Task: estimate the DFT (r2SCAN) result for HfFe6Zn6 (space group Immm).
Answer: magnetic moment 1.01 μB/atom

Task: estimate the r²SCAN+U+rVV10 result for NaWCl6 (space group No. 15).
Answer: magnetic moment 0.00 μB/atom

Q: What does DFT (r2SCAN) give for SrMnRuAs2 (space group No. 119)?
A: The magnetic moment is 0.00 μB/atom.

Task: estimate the DFT (r2SCAN) result for ZrFe2Si2 (space group No. 139).
Answer: magnetic moment 0.00 μB/atom

Task: estimate the DFT (r2SCAN) result for V3RuRh2 (space group No. 65).
Answer: magnetic moment 0.00 μB/atom

Q: What does DFT (r2SCAN) give for Mn3Fe (space group Pmm2)?
A: The magnetic moment is 0.00 μB/atom.

Task: estimate the DFT (r2SCAN) result for La3Ga4AmO12 (space group No. 6).
Answer: magnetic moment 0.30 μB/atom

Task: estimate the DFT (r2SCAN) result for Tc2O3F3 (space group No. 148).
Answer: magnetic moment 0.00 μB/atom